{"formula": "monoclinic gallium(III) oxide", "case": "H_{i}, q = +1", "xc": "DFT (r2SCAN)", "d_NN(H–O) [Å]": 1.08, "H–O stretching force constant for the nearest O atom [eV/Å²]": 12.5, "H–O distance to the 2nd nearest O atom [Å]": 1.39, "H–O stretching force constant for the 2nd nearest O atom [eV/Å²]": -3.6, "H–Ga distance to the 2 nearest Ga neighbors [Å]": 2.37, "stretching force constant between hydrogen and each of its 2 nearest gallium atoms [eV/Å²]": 2.8}